{"formula": "wurtzite MgO", "sg": "No. 186", "experiment": "MgO (Fm-3m): band gap = 7.8 eV (direct)", "xc": "mBJ", "calculated E_gap [eV]": 5.8}
{"formula": "CaZn2GaAl", "sg": "C2", "xc": "HSE06", "calculated E_gap [eV]": 0.0}
{"formula": "AlB5P5As", "sg": "No. 6", "xc": "HSE06", "calculated E_gap [eV]": 0.6}
{"formula": "B2PAs", "sg": "No. 115", "case": "at 12 GPa", "xc": "HSE06", "calculated E_gap [eV]": 1.7}